Calculated properties

* antiperovskite Sc₃InN: DFT (r2SCAN) electrical resistivity due to phonon scattering at 300 K in the direction of highest conductivity (r²SCAN plus any spin-orbit coupling correction) 21.44 μΩ-cm
* Sc5N4 (space group C2/m), spin-orbit: if heavy: DFT (r2SCAN) electrical resistivity due to phonon scattering at 300 K in the direction of highest conductivity (r²SCAN plus any spin-orbit coupling correction) 12.49 μΩ-cm, resistivity along the most resistive direction divided by that along the least resistive (r²SCAN, any spin-orbit correction included) 3.72, ρph(77 K) from Ziman's resistivity formula 0.61 μΩ-cm, r2SCAN phonon-limited temperature coefficient of resistivity α at 300 K with any correction for spin-orbit coupling 0.511 % per K, r2SCAN Drude scattering time τ of electrons at 300 K, including any SOC correction 27.7 fs, unscreened free-carrier plasma energy (r2SCAN meta-GGA, any SOC correction included) 3.09 eV
* YPdIn (space group P6̄2m): DFT (r2SCAN) electrical resistivity due to phonon scattering at 300 K in the direction of highest conductivity (r²SCAN plus any spin-orbit coupling correction) 28.78 μΩ-cm
* Ni5Si3 (space group P63/mcm): DFT (r2SCAN) electrical resistivity due to phonon scattering at 300 K in the direction of highest conductivity (r²SCAN plus any spin-orbit coupling correction) 21.68 μΩ-cm
* Mo, spin-orbit: if heavy: DFT (r2SCAN) electrical resistivity due to phonon scattering at 300 K in the direction of highest conductivity (r²SCAN plus any spin-orbit coupling correction) 5.47 μΩ-cm, resistivity along the most resistive direction divided by that along the least resistive (r²SCAN, any spin-orbit correction included) 1.00, ρph(77 K) from Ziman's formula (r2SCAN, with any SOC correction) 0.59 μΩ-cm, r2SCAN phonon-limited temperature coefficient of resistivity α at 300 K with any correction for spin-orbit coupling 0.381 % per K, r2SCAN Drude scattering time τ of electrons at 300 K, including any SOC correction 11.9 fs, unscreened free-carrier plasma energy (r2SCAN meta-GGA, any SOC correction included) 8.67 eV
* Nd₄ZnSe₃ (space group I4/mmm): DFT (r2SCAN) electrical resistivity due to phonon scattering at 300 K in the direction of highest conductivity (r²SCAN plus any spin-orbit coupling correction) 42.58 μΩ-cm
* CsNaCd₂ (space group R3m): DFT (r2SCAN) electrical resistivity due to phonon scattering at 300 K in the direction of highest conductivity (r²SCAN plus any spin-orbit coupling correction) 27.24 μΩ-cm
* La₃V₂N₆ (space group I4/mmm): DFT (r2SCAN) electrical resistivity due to phonon scattering at 300 K in the direction of highest conductivity (r²SCAN plus any spin-orbit coupling correction) 50.50 μΩ-cm
* Sc₅Pd₂ (space group Cccm): DFT (r2SCAN) electrical resistivity due to phonon scattering at 300 K in the direction of highest conductivity (r²SCAN plus any spin-orbit coupling correction) 82.74 μΩ-cm
* Pd2Cu5Ga (space group P4/mmm), spin-orbit: if heavy: DFT (r2SCAN) electrical resistivity due to phonon scattering at 300 K in the direction of highest conductivity (r²SCAN plus any spin-orbit coupling correction) 5.75 μΩ-cm, resistivity along the most resistive direction divided by that along the least resistive (r²SCAN, any spin-orbit correction included) 1.75, ρph(77 K) from Ziman's formula (r2SCAN, with any SOC correction) 1.19 μΩ-cm, r2SCAN phonon-limited temperature coefficient of resistivity α at 300 K with any correction for spin-orbit coupling 0.354 % per K, τ_Drude(300 K) 25.8 fs, plasma energy ħω_p (r2SCAN) 5.32 eV
* CrB-type ScSi, spin-orbit: if heavy: DFT (r2SCAN) electrical resistivity due to phonon scattering at 300 K in the direction of highest conductivity (r²SCAN plus any spin-orbit coupling correction) 8.71 μΩ-cm, resistivity along the most resistive direction divided by that along the least resistive (r²SCAN, any spin-orbit correction included) 5.42, ρph(77 K) from Ziman's formula (r2SCAN, with any SOC correction) 1.43 μΩ-cm, r2SCAN phonon-limited temperature coefficient of resistivity α at 300 K with any correction for spin-orbit coupling 0.411 % per K, τ_Drude(300 K) 17.2 fs, plasma energy ħω_p (r2SCAN) 4.01 eV
* Ti₆CN₂ (space group P4₂/mnm): DFT (r2SCAN) electrical resistivity due to phonon scattering at 300 K in the direction of highest conductivity (r²SCAN plus any spin-orbit coupling correction) 20.19 μΩ-cm
* Nb3C (space group Pmmn): DFT (r2SCAN) electrical resistivity due to phonon scattering at 300 K in the direction of highest conductivity (r²SCAN plus any spin-orbit coupling correction) 22.78 μΩ-cm
* Sc3Ni2Zn9 (space group Immm): DFT (r2SCAN) electrical resistivity due to phonon scattering at 300 K in the direction of highest conductivity (r²SCAN plus any spin-orbit coupling correction) 30.73 μΩ-cm
* Sc₄N₃ (space group R3̄m): DFT (r2SCAN) electrical resistivity due to phonon scattering at 300 K in the direction of highest conductivity (r²SCAN plus any spin-orbit coupling correction) 16.69 μΩ-cm
* SrTc4As2 (space group Cmmm): DFT (r2SCAN) electrical resistivity due to phonon scattering at 300 K in the direction of highest conductivity (r²SCAN plus any spin-orbit coupling correction) 30.78 μΩ-cm